Calculated properties

According to DFT (PBEsol), the band of the O-H stretch of weakly hydrogen-bonded OH bonded to Si (one mode per cell) at the reacting site after the step O-H* + HfCl4 → O-HfCl3* + HCl on α-cristobalite SiO2(101) with OSi(CH3)3 and OH surface densities of 2.4 and 2.4 nm⁻², respectively (1.6 nm² cell) (remark: one of several forms of this termination; the product may have lower forms) has an average length of the bonds undergoing the stretching vibration of 0.972 Å.